Relaxed structures from a DFT study of CH2OH adsorbed on Mo(321) precovered with 1.8 acac per nm²

They can include metastable forms and reference structures, such as a clean host or a free molecule. Learned potentials proposed many of the starting structures, and made any amorphous part.

A slab (C16H24Mo99O7), relaxed in rev-vdW-DF2 with the first 45 atoms held:
146
Lattice="13.6343 0 0 -5.9991 12.2436 0 0 0 27.5" pbc="T T F"
Mo 0 0 6
Mo 2.363 1.36 6
Mo 4.727 2.721 6
Mo 7.09 4.081 6
Mo 9.453 5.442 6
Mo -1.818 6.802 6
Mo 0.545 8.162 6
Mo 2.909 9.523 6
Mo 5.272 10.883 6
Mo 9.271 0.291 6.841
Mo 11.635 1.652 6.841
Mo 0.364 3.012 6.841
Mo 2.727 4.373 6.841
Mo 5.09 5.733 6.841
Mo 7.453 7.093 6.841
Mo -3.818 8.454 6.841
Mo -1.454 9.814 6.841
Mo 0.909 11.175 6.841
Mo 4.908 0.583 7.683
Mo 7.272 1.943 7.683
Mo 9.635 3.304 7.683
Mo -1.636 4.664 7.683
Mo 0.727 6.025 7.683
Mo 3.09 7.385 7.683
Mo 5.454 8.745 7.683
Mo 7.817 10.106 7.683
Mo -3.454 11.466 7.683
Mo 0.545 0.875 8.525
Mo 2.909 2.235 8.525
Mo 5.272 3.595 8.525
Mo 7.635 4.956 8.525
Mo 9.998 6.316 8.525
Mo -1.272 7.677 8.525
Mo 1.091 9.037 8.525
Mo 3.454 10.397 8.525
Mo 5.817 11.758 8.525
Mo 9.817 1.166 9.366
Mo 12.18 2.526 9.366
Mo 0.909 3.887 9.366
Mo 3.272 5.247 9.366
Mo 5.636 6.608 9.366
Mo 7.999 7.968 9.366
Mo -3.272 9.328 9.366
Mo -0.909 10.689 9.366
Mo 1.454 12.049 9.366
Mo 3.088 0.107 10.218
Mo 5.445 1.48 10.224
Mo 7.812 2.831 10.223
Mo 10.176 4.198 10.223
Mo -1.088 5.542 10.217
Mo 1.267 6.924 10.213
Mo 3.628 8.283 10.222
Mo 5.996 9.643 10.218
Mo -5.266 10.99 10.218
Mo 1.127 1.767 11.045
Mo 3.468 3.118 11.025
Mo -3.068 7.213 11.042
Mo -0.711 8.557 11.028
Mo 12.389 0.421 11.068
Mo 5.826 4.508 11.077
Mo 8.204 5.861 11.071
Mo 1.644 9.947 11.077
Mo 4.018 11.315 11.069
Mo 7.976 0.697 11.882
Mo 10.352 2.076 11.909
Mo -0.9 3.398 11.851
Mo 1.457 4.768 11.908
Mo 3.797 6.136 11.883
Mo 6.171 7.511 11.878
Mo 8.541 8.84 11.873
Mo -2.727 10.209 11.916
Mo -0.38 11.564 11.885
Mo -0.538 6.387 12.745
Mo 3.684 0.974 12.767
Mo 6.021 2.319 12.786
Mo 8.36 3.675 12.761
Mo 10.765 5.071 12.774
Mo 1.837 7.789 12.794
Mo 4.199 9.147 12.763
Mo 6.576 10.484 12.765
Mo -4.717 11.868 12.765
Mo 12.847 1.268 13.459
Mo 3.996 3.974 13.527
Mo 6.358 5.369 13.466
Mo 8.64 6.717 13.46
Mo -0.194 9.406 13.541
Mo 2.179 10.829 13.466
Mo 4.497 12.154 13.46
Mo 1.627 2.686 13.567
Mo -2.565 8.119 13.562
Mo 10.98 2.948 14.264
Mo -0.367 4.234 14.342
Mo 1.946 5.755 14.284
Mo 4.383 6.917 14.311
Mo 6.713 8.371 14.318
Mo -4.535 9.704 14.312
Mo -2.229 11.194 14.288
Mo 6.232 0.102 14.368
Mo 8.521 1.559 14.377
C 2.914 3.353 15.605
C -1.299 8.743 15.607
H 5.459 10.095 15.639
C 3.895 4.447 15.747
C 1.436 3.422 15.809
O 3.403 5.765 15.85
C -2.771 8.849 15.809
C -0.299 9.817 15.755
O -0.783 11.143 15.848
H 3.323 2.396 15.949
O 9.678 2.51 15.892
O 0.869 4.728 15.92
H -0.911 7.775 15.945
O -3.309 10.165 15.902
O 7.27 1.139 15.989
C 5.178 8.156 16.125
O 5.966 9.392 16.133
H 4.107 8.408 16.264
H 5.536 3.218 16.413
H 5.866 4.96 16.486
H 1.281 8.543 16.497
H 1.678 10.28 16.515
C 5.089 4.193 16.642
H 1.279 1.454 16.69
H -3.024 6.89 16.673
C 0.87 9.547 16.678
H -0.196 2.431 16.831
C 0.903 2.473 16.865
C -3.336 7.926 16.871
H 9.197 7.955 16.867
H 5.528 7.565 16.981
C 9.432 2.757 17.161
C 7.298 1.446 17.27
H 10.543 4.57 17.27
H 5.207 1.116 17.603
H 4.784 4.215 17.706
H 0.546 9.61 17.735
C 8.315 2.235 17.816
C 10.428 3.633 17.843
H 1.215 2.807 17.873
H 11.42 3.149 17.851
H -2.979 8.227 17.873
C 6.172 0.917 18.096
H 0.244 12.066 18.186
H 8.221 2.474 18.875
H 10.133 3.866 18.873
H 6.173 1.363 19.098

A slab (C16H24Mo99O7), relaxed in rev-vdW-DF2 with the first 45 atoms held:
146
Lattice="13.6343 0 0 -5.9991 12.2436 0 0 0 27.5" pbc="T T F"
Mo 0 0 6
Mo 2.363 1.36 6
Mo 4.727 2.721 6
Mo 7.09 4.081 6
Mo 9.453 5.442 6
Mo -1.818 6.802 6
Mo 0.545 8.162 6
Mo 2.909 9.523 6
Mo 5.272 10.883 6
Mo 9.271 0.291 6.841
Mo 11.635 1.652 6.841
Mo 0.364 3.012 6.841
Mo 2.727 4.373 6.841
Mo 5.09 5.733 6.841
Mo 7.453 7.093 6.841
Mo -3.818 8.454 6.841
Mo -1.454 9.814 6.841
Mo 0.909 11.175 6.841
Mo 4.908 0.583 7.683
Mo 7.272 1.943 7.683
Mo 9.635 3.304 7.683
Mo -1.636 4.664 7.683
Mo 0.727 6.025 7.683
Mo 3.09 7.385 7.683
Mo 5.454 8.745 7.683
Mo 7.817 10.106 7.683
Mo -3.454 11.466 7.683
Mo 0.545 0.875 8.525
Mo 2.909 2.235 8.525
Mo 5.272 3.595 8.525
Mo 7.635 4.956 8.525
Mo 9.998 6.316 8.525
Mo -1.272 7.677 8.525
Mo 1.091 9.037 8.525
Mo 3.454 10.397 8.525
Mo 5.817 11.758 8.525
Mo 9.817 1.166 9.366
Mo 12.18 2.526 9.366
Mo 0.909 3.887 9.366
Mo 3.272 5.247 9.366
Mo 5.636 6.608 9.366
Mo 7.999 7.968 9.366
Mo -3.272 9.328 9.366
Mo -0.909 10.689 9.366
Mo 1.454 12.049 9.366
Mo 3.084 0.119 10.22
Mo 5.45 1.481 10.219
Mo 7.822 2.83 10.216
Mo 10.178 4.192 10.218
Mo -1.099 5.564 10.225
Mo 1.269 6.912 10.224
Mo 3.631 8.278 10.22
Mo 6.002 9.623 10.216
Mo -5.276 11.005 10.216
Mo 12.376 0.395 11.029
Mo 8.217 5.85 11.042
Mo -3.074 7.203 11.029
Mo 4.024 11.292 11.039
Mo 1.095 1.785 11.073
Mo 3.475 3.153 11.07
Mo 5.843 4.499 11.072
Mo -0.715 8.592 11.082
Mo 1.661 9.943 11.067
Mo 8.005 0.685 11.855
Mo 10.363 2.048 11.912
Mo -0.926 3.402 11.885
Mo 1.431 4.779 11.881
Mo 3.811 6.152 11.913
Mo 6.187 7.479 11.852
Mo 8.547 8.854 11.91
Mo -2.745 10.222 11.905
Mo -0.377 11.589 11.907
Mo 3.648 0.99 12.747
Mo 6.55 10.47 12.747
Mo 6.043 2.32 12.776
Mo 8.375 3.705 12.765
Mo 10.77 5.057 12.767
Mo -0.525 6.397 12.79
Mo 1.815 7.755 12.76
Mo 4.222 9.148 12.776
Mo -4.713 11.872 12.791
Mo 12.892 1.243 13.543
Mo 1.628 2.665 13.46
Mo 3.944 3.981 13.47
Mo 6.304 5.35 13.456
Mo -2.539 8.07 13.528
Mo -0.176 9.417 13.47
Mo 2.119 10.79 13.453
Mo 8.717 6.771 13.559
Mo 4.519 12.202 13.562
Mo 6.206 0.187 14.255
Mo 8.546 1.535 14.325
Mo 10.852 3.028 14.284
Mo 4.435 7.025 14.265
Mo 6.722 8.312 14.343
Mo -4.615 9.825 14.287
Mo -0.317 4.185 14.367
Mo 1.977 5.636 14.378
Mo -2.185 11.059 14.355
H 3.364 1.13 15.505
C 11.782 0.587 15.601
C 10.005 7.402 15.599
C 10.308 0.692 15.809
C 12.778 1.661 15.762
O -1.341 2.987 15.844
C 8.527 7.476 15.805
C -2.651 8.492 15.755
O -3.148 9.8 15.835
O 9.773 2.009 15.911
H 10.411 6.439 15.929
O 3.132 6.59 15.893
O 7.961 8.779 15.926
H 6.173 11.865 15.941
O 0.729 5.213 15.991
O 3.444 0.319 16.081
C -1.165 12.155 16.098
H 5.504 0.8 16.287
H -1.017 7.266 16.435
H 0.74 0.406 16.515
H -0.683 9.009 16.49
H 1.098 2.146 16.562
C 0.301 1.396 16.698
H 8.366 5.5 16.669
C -1.461 8.245 16.654
H 4.077 10.978 16.681
H 6.892 6.48 16.818
C 7.992 6.518 16.853
H -1.05 11.469 16.947
H 2.653 12.028 16.872
C 3.754 12.011 16.875
C 2.885 6.84 17.161
C 0.759 5.514 17.273
H 3.953 8.677 17.277
H -1.328 5.179 17.619
H -1.766 8.278 17.718
H -0.043 1.439 17.75
C 1.772 6.31 17.818
H 4.874 7.271 17.821
C 3.872 7.73 17.838
H 10.109 0.076 17.876
H 8.304 6.842 17.863
C -0.359 4.976 18.103
H -0.286 3.88 18.18
H 1.679 6.548 18.878
H 3.589 7.942 18.875
H -0.351 5.41 19.109

A slab (C16H24Mo99O7), relaxed in rev-vdW-DF2 with the first 45 atoms held:
146
Lattice="13.6343 0 0 -5.9991 12.2436 0 0 0 27.5" pbc="T T F"
Mo 0 0 6
Mo 2.363 1.36 6
Mo 4.727 2.721 6
Mo 7.09 4.081 6
Mo 9.453 5.442 6
Mo -1.818 6.802 6
Mo 0.545 8.162 6
Mo 2.909 9.523 6
Mo 5.272 10.883 6
Mo 9.271 0.291 6.841
Mo 11.635 1.652 6.841
Mo 0.364 3.012 6.841
Mo 2.727 4.373 6.841
Mo 5.09 5.733 6.841
Mo 7.453 7.093 6.841
Mo -3.818 8.454 6.841
Mo -1.454 9.814 6.841
Mo 0.909 11.175 6.841
Mo 4.908 0.583 7.683
Mo 7.272 1.943 7.683
Mo 9.635 3.304 7.683
Mo -1.636 4.664 7.683
Mo 0.727 6.025 7.683
Mo 3.09 7.385 7.683
Mo 5.454 8.745 7.683
Mo 7.817 10.106 7.683
Mo -3.454 11.466 7.683
Mo 0.545 0.875 8.525
Mo 2.909 2.235 8.525
Mo 5.272 3.595 8.525
Mo 7.635 4.956 8.525
Mo 9.998 6.316 8.525
Mo -1.272 7.677 8.525
Mo 1.091 9.037 8.525
Mo 3.454 10.397 8.525
Mo 5.817 11.758 8.525
Mo 9.817 1.166 9.366
Mo 12.18 2.526 9.366
Mo 0.909 3.887 9.366
Mo 3.272 5.247 9.366
Mo 5.636 6.608 9.366
Mo 7.999 7.968 9.366
Mo -3.272 9.328 9.366
Mo -0.909 10.689 9.366
Mo 1.454 12.049 9.366
Mo 3.097 0.109 10.223
Mo 5.452 1.464 10.223
Mo 7.8 2.844 10.216
Mo 10.172 4.2 10.214
Mo -1.098 5.56 10.22
Mo 1.273 6.906 10.222
Mo 3.629 8.277 10.209
Mo 5.991 9.642 10.22
Mo -5.272 10.999 10.221
Mo 3.484 3.13 11.043
Mo 5.828 4.478 11.029
Mo -0.706 8.58 11.045
Mo 1.655 9.924 11.028
Mo 12.383 0.43 11.062
Mo 1.117 1.783 11.072
Mo 8.189 5.864 11.082
Mo -3.067 7.229 11.08
Mo 4.015 11.298 11.06
Mo 10.349 2.055 11.814
Mo 8.007 0.702 11.917
Mo -0.929 3.434 11.906
Mo 1.446 4.751 11.861
Mo 3.821 6.13 11.911
Mo 6.163 7.487 11.877
Mo 8.513 8.864 11.87
Mo -2.734 10.213 11.897
Mo -0.358 11.571 11.914
Mo 1.819 7.753 12.739
Mo 3.641 0.983 12.788
Mo 6.024 2.335 12.756
Mo 8.393 3.692 12.788
Mo 10.726 5.051 12.775
Mo -0.517 6.434 12.779
Mo 4.219 9.148 12.792
Mo 6.58 10.488 12.77
Mo -4.706 11.839 12.762
Mo 12.861 1.279 13.471
Mo 1.554 2.64 13.459
Mo 6.343 5.328 13.541
Mo 8.709 6.748 13.465
Mo -2.62 8.099 13.46
Mo 2.193 10.742 13.53
Mo 4.566 12.173 13.45
Mo 3.976 4.037 13.566
Mo -0.197 9.497 13.58
Mo 6.119 0.28 14.278
Mo 8.647 1.481 14.275
Mo 10.882 2.9 14.306
Mo -0.304 4.372 14.307
Mo 1.981 5.599 14.326
Mo 4.314 7.122 14.283
Mo 6.748 8.26 14.354
Mo -4.58 9.736 14.388
Mo -2.18 11.141 14.367
C 5.227 4.691 15.599
C 1.164 10.123 15.613
C 2.148 11.217 15.733
O 7.671 0.306 15.77
C 3.751 4.812 15.809
C 6.232 5.758 15.756
C -0.303 10.204 15.828
H -1.677 5.708 15.934
O 3.217 6.133 15.891
O 5.748 7.081 15.855
H 1.582 9.167 15.946
O -3.627 10.833 15.905
O -0.825 11.518 15.933
H 5.604 3.723 15.95
O 7.77 9.285 15.976
O -1.224 4.888 16.246
C 11.387 3.801 16.259
H 7.81 4.48 16.492
H 8.202 6.218 16.532
H 3.712 9.969 16.516
H 4.129 11.702 16.468
H 10.442 4.232 16.639
C 7.396 5.481 16.683
H -0.435 8.256 16.742
C 3.316 10.983 16.662
H 3.567 2.896 16.768
H 2.706 0.979 16.944
H 2.102 3.905 16.891
C 3.203 3.922 16.906
H -1.933 9.206 16.875
C -0.836 9.268 16.898
H 11.766 3.075 16.994
C -4.017 11.251 17.091
C 7.639 9.734 17.206
H 5.561 9.287 17.422
C 2.75 0.144 17.666
H 7.065 5.534 17.739
C -5.126 10.693 17.728
H 2.992 11.097 17.715
H -2.184 12.134 17.776
H 3.535 4.289 17.895
H -0.522 9.619 17.9
C 6.496 9.19 17.995
H 6.629 8.112 18.174
H 2.333 0.47 18.625
H -5.35 11.062 18.729
H 6.397 9.709 18.955

A slab (C16H24Mo99O7), relaxed in rev-vdW-DF2 with the first 45 atoms held:
146
Lattice="13.6343 0 0 -5.9991 12.2436 0 0 0 27.5" pbc="T T F"
Mo 0 0 6
Mo 2.363 1.36 6
Mo 4.727 2.721 6
Mo 7.09 4.081 6
Mo 9.453 5.442 6
Mo -1.818 6.802 6
Mo 0.545 8.162 6
Mo 2.909 9.523 6
Mo 5.272 10.883 6
Mo 9.271 0.291 6.841
Mo 11.635 1.652 6.841
Mo 0.364 3.012 6.841
Mo 2.727 4.373 6.841
Mo 5.09 5.733 6.841
Mo 7.453 7.093 6.841
Mo -3.818 8.454 6.841
Mo -1.454 9.814 6.841
Mo 0.909 11.175 6.841
Mo 4.908 0.583 7.683
Mo 7.272 1.943 7.683
Mo 9.635 3.304 7.683
Mo -1.636 4.664 7.683
Mo 0.727 6.025 7.683
Mo 3.09 7.385 7.683
Mo 5.454 8.745 7.683
Mo 7.817 10.106 7.683
Mo -3.454 11.466 7.683
Mo 0.545 0.875 8.525
Mo 2.909 2.235 8.525
Mo 5.272 3.595 8.525
Mo 7.635 4.956 8.525
Mo 9.998 6.316 8.525
Mo -1.272 7.677 8.525
Mo 1.091 9.037 8.525
Mo 3.454 10.397 8.525
Mo 5.817 11.758 8.525
Mo 9.817 1.166 9.366
Mo 12.18 2.526 9.366
Mo 0.909 3.887 9.366
Mo 3.272 5.247 9.366
Mo 5.636 6.608 9.366
Mo 7.999 7.968 9.366
Mo -3.272 9.328 9.366
Mo -0.909 10.689 9.366
Mo 1.454 12.049 9.366
Mo 3.073 0.123 10.215
Mo 5.446 1.48 10.216
Mo 7.809 2.838 10.222
Mo 10.181 4.185 10.223
Mo -1.098 5.556 10.21
Mo 1.264 6.921 10.22
Mo 3.636 8.278 10.221
Mo 6.005 9.632 10.222
Mo -5.274 10.988 10.222
Mo 12.393 0.409 11.042
Mo 1.102 1.758 11.028
Mo 8.202 5.859 11.044
Mo -3.072 7.202 11.027
Mo 3.466 3.144 11.082
Mo 5.842 4.508 11.081
Mo -0.712 8.576 11.06
Mo 1.657 9.952 11.063
Mo 4.024 11.307 11.07
Mo -0.376 11.576 11.81
Mo 7.974 0.715 11.911
Mo 10.352 2.03 11.86
Mo -0.904 3.409 11.911
Mo 1.435 4.767 11.877
Mo 3.786 6.145 11.87
Mo 6.173 7.491 11.899
Mo 8.549 8.851 11.913
Mo -2.72 10.225 11.916
Mo 10.726 5.028 12.741
Mo 3.669 0.973 12.788
Mo 6.008 2.323 12.781
Mo 8.393 3.71 12.776
Mo -0.509 6.425 12.792
Mo 1.852 7.767 12.77
Mo 4.2 9.12 12.764
Mo 6.552 10.505 12.787
Mo -4.699 11.859 12.756
Mo -0.162 9.452 13.447
Mo 1.619 2.609 13.536
Mo 3.982 4.029 13.46
Mo 6.289 5.377 13.458
Mo -2.534 8.02 13.528
Mo 2.131 10.798 13.47
Mo 4.463 12.164 13.46
Mo 12.889 1.313 13.565
Mo 8.713 6.781 13.574
Mo 6.145 0.177 14.315
Mo 8.627 1.628 14.328
Mo 10.886 2.866 14.328
Mo -0.415 4.395 14.284
Mo -4.606 9.801 14.279
Mo -2.078 11.003 14.277
Mo 2.021 5.541 14.354
Mo 4.324 7.021 14.388
Mo 6.728 8.421 14.368
C 0.52 1.965 15.596
C -3.562 7.398 15.611
C -2.578 8.494 15.729
C -0.957 2.07 15.804
C 1.517 3.038 15.753
C 8.606 7.477 15.823
O -3.055 9.828 15.772
H 0.906 0.999 15.94
O -1.505 3.387 15.896
O 1.023 4.358 15.855
H -3.143 6.442 15.943
O 5.282 8.112 15.905
O 8.083 8.79 15.934
O 3.042 6.565 15.976
C 6.67 0.794 16.365
O 7.864 1.688 16.355
H 3.111 1.773 16.474
H 3.49 3.511 16.519
H -1.012 7.246 16.51
H -0.597 8.979 16.462
C 2.689 2.768 16.672
H 8.443 5.51 16.69
C -1.409 8.26 16.658
H 12.545 0.153 16.774
H 5.846 1.369 16.822
H 11.048 1.112 16.868
C 12.148 1.169 16.902
H 6.968 6.484 16.862
C 8.066 6.526 16.877
H 5.628 10.489 16.975
H 0.906 12.159 16.988
H 8.431 1.56 17.135
C 4.901 8.516 17.1
C 2.918 7.004 17.21
H 0.836 6.594 17.441
H 2.364 2.815 17.73
C 3.794 7.955 17.738
H -1.732 8.373 17.711
C 5.677 9.643 17.684
H 6.742 9.386 17.78
H 12.455 1.552 17.893
H 8.395 6.847 17.884
C 1.775 6.461 17.998
H 1.886 5.375 18.144
H 3.579 8.312 18.744
H 5.27 9.955 18.653
H 1.697 6.955 18.974
